{"formula": "orthorhombic Zr2Co2Si", "sg": "Cmmm", "xc": "r2SCAN", "G [GPa]": 56.2, "Young modulus [GPa]": 146, "Poisson's ratio": 0.30, "calculated density [g/cc]": 6.81, "B [GPa]": 119, "universal anisotropy factor AU": 1.0}
{"formula": "tetragonal Ti2NbPt", "sg": "P4_2/mmc", "xc": "r2SCAN", "formation energy per atom [eV/atom]": -0.65}
{"formula": "orthorhombic LaAgSi2", "sg": "Cmcm", "xc": "r2SCAN", "ρλ figure of merit along the worst transport axis [×10⁻¹⁶ Ω m²]": 27.4}
{"formula": "cubic Rb2KAlCl6", "sg": "Fm-3m", "xc": "r2SCAN+SOC", "SO split-off energy [eV]": 0.066, "valence-band spin splitting [meV]": 0.00, "k-linear spin-splitting coefficient of the valence band [eV Å]": 0.00, "CB spin splitting [meV]": 0.00, "CB spin-splitting coefficient α [eV Å]": 0.00}